Computed values

r²SCAN run on MnFe2Pd (P4/mmm) finished: net spin moment = 2.5 μ_B/atom
r2SCAN+rVV10 run on triclinic ordered ScSn0.5Si0.5Se3 (P-1) finished: theoretical density = 4.39 g/cm^3, energy relative to the most stable decomposition products = 72 meV per atom, cohesive energy = 4.45 eV/atom
r2SCAN+rVV10 run on Au2SbO3 (P-1) finished: theoretical density = 11.53 g/cm^3, energy relative to the most stable decomposition products = 121 meV per atom, cohesive energy = 3.94 eV/atom, electronic DOS g(EF) = 0.06 per eV per atom
r2SCAN+U run on orthorhombic BiWO4 (Pna2_1) finished: E(lowest collinear) − E(spin spiral) = 0.0 meV per magnetic atom, turn angle per unit length of the magnetic spiral = 0 ° per nm, spin-spiral turn angle between the closest neighbors that turn, measured from collinear alignment = 0.00 degrees, share of the cost of twisting the spins removed by exchange frustration = 10 %
DD-r2SCANH with spin-orbit coupling run on BaCO3 (Pmmn) finished: DD-r²SCANH direct–fundamental gap difference Eg,dir − Eg = 0.08 eV
r²SCAN run on hexagonal BeV3N4 (P6_3mc) (remark: the magnetic order is undecided) finished: net spin moment = 0.1 μ_B/atom
r2SCAN+rVV10 run on monoclinic BiCuInSe4 (P2_1/m) finished: volume per atom = 27 Å3/atom
r2SCAN+U run on trigonal BaNiInO4 (P3) finished: formation energy from the elements = -1.9 eV/atom
r²SCAN run on monoclinic ZrO(CO3) (P2_1/c) finished: theoretical density = 3.85 g/cm^3, energy relative to the most stable decomposition products = 49 meV per atom, cohesive energy = 6.62 eV/atom
r²SCAN run on PdTi2O6 (Cmmm), (100) surface finished: surface energy γ = 1.0 J m-2
r²SCAN run on trigonal Ru4B (P-3m1) finished: net spin moment = 0.0 μ_B/atom
r²SCAN run on monoclinic MgReN3 (Cc) finished: theoretical density = 4.34 g/cm^3, cohesive energy = 5.05 eV/atom
r²SCAN run on monoclinic Ta7C (C2/m) finished: volume per atom = 16 Å3/atom
r2SCAN+rVV10 run on Ge3SiTe5 (P3m1) finished: volume per atom = 27 Å3/atom
r²SCAN run on hexagonal Y2MnCo8Cu (P-6m2) finished: bulk elastic modulus = 139 GPa
r²SCAN run on orthorhombic Hg2XeF6 (Cmce), (131) face finished: surface energy γ = 0.2 J m-2